Simulation summary

With r2SCAN on r2SCAN+rVV10 geometries, we obtain for an I atom (in I2Ti; bonded to Ti; one of 2 alike) of the adsorbed product of the step O-H* + O-TiI3* → (O)2TiI2* + HI (earlier: TiI4 binds at O-H and loses I as HI) on a-SiO2 with OH coverage of 4.1 nm⁻² (coverage 0.69 per nm²) (remark: one small patch, and a learned potential made the glass; the surface is metastable, as it has a lower form; the product may have lower forms) a ground-state Bader charge of I of -0.45 e, an I Bader charge (core-hole state, incl. hole charge) of 0.18 e, a gain in QTAIM electron population of the adsorbate due to the core hole (exaggerates the charge transfer) of 0.20 and a range of initial-state I 3d5/2 core-level shifts among like atoms (max − min) of 0.09 eV.

Calculations on a Sc_{Hf}-H_{i} pair in m-HfO2 (charge +1, spin 1/2, about C1 symmetry, nucleus: Hf with 7 O at 2.05 to 2.21 Å, 2.19 Å from the atom with the most spin) with r2SCAN on HSE06 geometries yield a Voronoi spin population of the atom of -0.013 electrons.